{"formula": "TiSi₂", "sg": "P6₂22", "case": "cleavage fracture on (0001) planes, C40 structure", "xc": "r2SCAN", "remark": "this method missed its lab check; leaves out plastic flow and lattice trapping", "K_Ic (Griffith) [MPa m^0.5]": 1.12}
{"formula": "Pt₃Ti", "sg": "Pm3̄m", "case": "cleavage fracture on (111) planes, L12 structure", "xc": "r2SCAN", "remark": "this method missed its lab check; leaves out plastic flow and lattice trapping", "mode I critical stress intensity factor from the Griffith criterion, minimized over crack-front directions [MPa m^0.5]": 1.13, "highest mode-I Griffith critical stress intensity KG among all crack-front directions [MPa m^0.5]": 1.14}
{"formula": "AlP", "sg": "F-43m", "case": "cleavage on the (110) plane", "xc": "r2SCAN", "remark": "this method missed its lab check; leaves out plastic flow and lattice trapping", "mode I critical stress intensity factor from the Griffith criterion, minimized over crack-front directions [MPa m^0.5]": 0.52, "highest mode-I Griffith critical stress intensity KG among all crack-front directions [MPa m^0.5]": 0.56}
{"formula": "LiTaO₃", "sg": "R3c", "case": "cleavage fracture on (101̄1) planes, LiNbO3-type structure", "xc": "r2SCAN", "remark": "this method missed its lab check; may depend on the slab's thickness; the slab may have begun to change phase, so it may depend on the thickness; leaves out plastic flow and lattice trapping", "K_Ic (Griffith) [MPa m^0.5]": 0.82}
{"formula": "TaN", "sg": "P6̄2m", "case": "cleavage fracture on (101̄0) planes, ε-phase structure", "xc": "r2SCAN", "remark": "this method missed its lab check; r2SCAN probably overstates the clean faces' magnetism; may depend on the slab's thickness; leaves out plastic flow and lattice trapping", "mode I critical stress intensity factor from the Griffith criterion, minimized over crack-front directions [MPa m^0.5]": 1.75, "highest mode-I Griffith critical stress intensity KG among all crack-front directions [MPa m^0.5]": 1.85}
{"formula": "RuAl", "sg": "Pm3̄m", "case": "cleavage fracture on (311) planes", "xc": "r2SCAN", "remark": "this method missed its lab check; r2SCAN probably overstates the clean faces' magnetism; leaves out plastic flow and lattice trapping", "mode I critical stress intensity factor from the Griffith criterion, minimized over crack-front directions [MPa m^0.5]": 1.33, "highest mode-I Griffith critical stress intensity KG among all crack-front directions [MPa m^0.5]": 1.35}